Simulation summary

DFT-LDA predicts that the point defect Al_Ge (site 2 of 2) in 4H-germanium carbide (under -2% of biaxial strain in the (0001) plane, 1 in 16) (remark: doubtful) has a net spin magnetisation per cell of 0.089 μ_B and a maximum local spin moment of 0.021 μ_B.
GGA-PBE predicts that a nanosheet of Ga4TeSeS2 (remark: doubtful) has a valence band maximum below the vacuum level of 5.38 eV.
SevenNet-0+D3(BJ) (machine-learned potential) predicts that a sheet of GeAsSe in Pnna (1 layer) has a cleaving energy of 0.35 J m⁻².
DFT-LDA predicts that CaCu5 in P6/mmm has an average DOS within approximately ±0.4 eV of the Fermi level of 0.395 states/eV per atom.
GGA-PBEsol gives the CrB-type nickel monoboride (001) surface (7.4 Å film) an average DOS within approximately ±0.2 eV of the Fermi level of 0.331 states/eV per atom.
DFT-LDA gives the B2 IrAl (110) surface (4.2 Å film) a computed VBM–CBM gap of 0.00 eV.
PBE+D3(BJ) predicts that the titanium tin selenide TiSnSe4 in C2/m has an E_form of -0.68 eV atom⁻¹.
HSE06@PBE predicts that tsumgallite (HGaO2) has a computed minimum direct band gap of 5.376 eV. Measurements on HGaO2 (α, Pnma) find an optical gap of 5.27 eV (direct allowed transition, sol-gel dip-coated film on quartz, UV-VIS absorption).
PET-OMat-S+D3(BJ) (machine-learned potential) predicts that the point defect Se_i⁰ in HfZrS3Se in P3m1 (24-atom cell, from the pure elements) has a formation energy of 1.79 eV.
r2SCAN meta-GGA gives a (111) film of Rb2S (about 9 Å thick, with K for the outermost Rb) a valence band maximum below the vacuum level of 3.44 eV.
SevenNet-l3i5 (machine-learned potential) gives a neutral Sn vacancy in TiSnS4 in P2/m (24-atom cell, from the pure elements) (remark: doubtful: it includes the strain energy of another functional's geometry) a formation energy of 2.81 eV.
vdW-DF2 gives MnP-type nickel monosilicide (remark: doubtful: it includes the strain energy of another functional's geometry) an E_form of -0.14 eV atom⁻¹. In the lab, NiSi (Pnma) shows a formation enthalpy of -89.6 kJ/mol (298 K).
GGA-PBEsol predicts that InGaAl2PAs3 in Amm2 has a density ρ of 4.378 g/cm3, a mean nearest-neighbour (NN) spacing of 2.456 Å, an a-axis length of 4.048 Å, a unit-cell parameter b of 8.111 Å, a c of 11.42 Å and an average bond length from Ga to its 4 closest atoms of 2.462 Å.
GGA-PBEsol predicts that a (111) thin film of sodium sulfide (about 11 Å thick, with K for the outermost Na) has an electron affinity of 0.87 eV.
DFT-LDA predicts that a nanosheet of SnSSe in C2/m (3 layers) has a valence band maximum below the vacuum level of 6.37 eV.
r2SCAN meta-GGA predicts that the α′-Ag3In (111) surface in Pm-3m (9.6 Å film) has an E_vac − E_F of 4.47 eV.